{"formula": "a-InGaZnO4 (cooling rate 3 K/ps)", "case": "O atom (bonded to 1 Ga and 2 Zn; 3.32 Å from the defect) at an O vacancy (charge 0; the missing O was bonded to 2 In and 1 Ga; nearest metals Ga at 1.5 Å, In at 1.8 Å, In at 2.4 Å, Zn at 3.2 Å and Zn at 3.2 Å)", "xc": "LAK on r2SCAN geometries", "remark": "such values missed their lab check; a learned potential made the glass", "¹⁷O C_Q [MHz]": 3.41}